First-principles data

With r²SCAN+rVV10, we obtain for C3H4Se2 (P-1) a net spin moment of 0.0 Bohr magnetons per atom.
With DFT (r2SCAN), we obtain for KNa2Sb (Fm-3m) a calculated density of 2.99 g/cm^3, an E_compound − E_competing phases of -6 meV atom⁻¹ and an E_coh per atom of 1.98 eV atom⁻¹.
Calculations on Mg3Sc2Si3O12 (Pnma) with DD-r²SCANH yield a computed VBM–CBM gap of 8.6 eV.
With DFT (r2SCAN), we obtain for Si (P6122) (gap: HSE06, wavelength: 589, thickness: 500) a computed Kane energy EP of the lowest direct interband transition of 0.00 eV.
Experiment gives SrMoO3 (perovskite, Pm-3m) a density of 6.12 g/cm³ (from unit-cell volume). Calculations on SrMoO3 (Imma) with DFT (r2SCAN) yield a calculated density of 6.09 g/cm^3, an E_compound − E_competing phases of -8 meV atom⁻¹, an E_coh per atom of 5.83 eV atom⁻¹ and an electronic DOS g(EF) of 0.30 per eV per atom.
Calculations on KCd4P3 (Cmcm) with PET-MAD, harmonic (on a structure that the potential relaxed and DFT didn't) yield a minimum optical mode frequency at Γ from a machine-learning force field (MLFF, imaginary modes negative) of 33 cm⁻¹, a maximum phonon frequency at Γ from a machine-learned interatomic potential (no NAC) of 277 cm⁻¹, a MLIP-predicted frequency of the softest cell-doubling mode (negative for an unstable mode) of 12 cm⁻¹, a largest imaginary phonon frequency from a machine-learning potential (given as negative, 0 if none) of 0 cm⁻¹, a highest phonon frequency from a machine-learned interatomic potential of 287 cm⁻¹ and a ⟨ωph⟩ (ML potential) of 137 cm⁻¹.
Calculations on TbMnWO6 (P21) with r²SCAN+U yield a formation enthalpy of -2.7 eV atom⁻¹.
With hybrid DFT (HSE06), we obtain for TlNiCl3 (P63/mmc) a computed direct band gap of 4.29 eV.